HSE run on HfIrAl5 in P4/mmm, neutral Ir-on-Al antisite (11-fold site), 56-atom cell finished: N(E) within ~0.4 eV of EF = 0.245 states/eV per atom
HSE run on InGaTe3(001) slab in P21/c, 11.0 Å film finished: EA = 4.07 eV
LDA run on Y2PtGa8 in P4/mmm, neutral Ga-site vacancy (site 2 of 3), 33-atom cell finished: N(E) within ~0.4 eV of EF = 0.347 states/eV per atom
r²SCAN+D4 run on Cs2Ga2As2O(110) slab in C2/m, 7.6 Å film finished: EA = 1.43 eV
HSE run on CrRu3 in P-6m2, W replacing Cr, 1 in 9 (remark: doubtful: the cells may differ in a second way, such as a distortion that only some of them made, so their differences needn't come from the stated change) finished: N(E) within ~0.4 eV of EF = 0.734 states/eV per atom
PET-MAD-S 1.6 (machine-learned potential) run on BeHg3Te4 in Amm2, Ag replacing Hg (site 2 of 2), 1 in 12 finished: ΔE_sub = 0.32 eV
PBEsol+D3 run on rhombohedral Cs4PbBr6, Bi replacing Pb, 1 in 4 (remark: doubtful: it includes the strain energy of another functional's geometry) finished: ΔE_sub = 2.22 eV
HSE run on TiMo4(0001) slab in R-3m, 4.5 Å film finished: work function Φ = 3.59 eV
LDA run on Mg3BN3 in P63/mmc, Se substituting for B, 25% Se (remark: doubtful) finished: M_tot per cell = 0.040 μ_B, largest on-site spin moment = 0.009 μ_B
r²SCAN run on Sc5Si6 in P2/m, Hf replacing Sc (site 2 of 3), 1 in 20 finished: a-axis length = 3.702 Å, length of lattice vector b = 3.933 Å, lattice parameter c = 13.50 Å, average of the 7 shortest interatomic distances from the doping site = 2.750 Å, per-atom volume change ΔV/V0 = -0.356 %
HSE06+D3(BJ) run on Ca2HgBr6 in C2/m, neutral Hg-on-Ca antisite, 27-atom cell, from the pure elements (remark: doubtful: it includes the strain energy of another functional's geometry) finished: defect formation enthalpy ΔHf = 5.30 eV
GGA-PBEsol run on ZnInSiN3 in Cc finished: B0 = 178 GPa
LDA run on beta-TaNO, Zn replacing Ta, 1 in 8 finished: M_tot per cell = 1 μ_B, largest on-site spin moment = 0.432 μ_B
r²SCAN+D3(BJ)-ATM run on CaSnO3 in Pnma, Bi replacing Ca, 1 in 8 finished: ΔE_sub = 6.48 eV
GGA-PBEsol run on ZrTa2NbN4 in P4mm finished: B0 = 325 GPa
HSE run on MgSnAt4, neutral At-site vacancy (next to 1 Mg and 2 Sn) in a sheet, 36-atom cell finished: computed gap between the highest occupied and lowest unoccupied levels = 0.985 eV, M_tot per cell = 1 μ_B, largest on-site spin moment = 0.189 μ_B
vdW-DF-cx run on Nb2GaC MAX phase in P63/mmc, Cd replacing Ga, 1 in 8 finished: N(E) within ~0.4 eV of EF = 0.411 states/eV per atom
HSE run on ZnSe(100) slab in Pmmn, 6.0 Å film finished: computed Eg^dir = 2.889 eV [lab value: bulk ZnSe (cubic, F-43m): band gap = 2.67 eV (300 K)]
r²SCAN run on Cr9Ru4 in R-3m, Pt replacing Ru (16-fold site), 1 in 16 finished: N(E) within ~0.4 eV of EF = 0.974 states/eV per atom
GGA-PBEsol run on Sn2Si3C2Ge3 in C2, neutral Si-site vacancy (site 1 of 2), 30-atom cell, from the pure elements finished: defect formation enthalpy ΔHf = 1.17 eV
r²SCAN run on RuRh3 in Pm-3m, (111) surface, 8.7 Å film finished: work function Φ = 5.13 eV
HSE run on RuFeIr4 in Pmmm, neutral Fe-site vacancy, 36-atom cell, from the pure elements (remark: doubtful: it includes the strain energy of another functional's geometry) finished: defect formation enthalpy ΔHf = 2.54 eV
r²SCAN run on Zr2TiMoC4 in R3m, neutral Mo-on-Ti antisite, 32-atom cell finished: N(E) within ~0.4 eV of EF = 0.232 states/eV per atom
MACE-MPA-0 (machine-learned potential) run on K5PdO2I in P4/mmm, Ca replacing K (14-fold site), 1 in 20 finished: ΔE_sub = -0.78 eV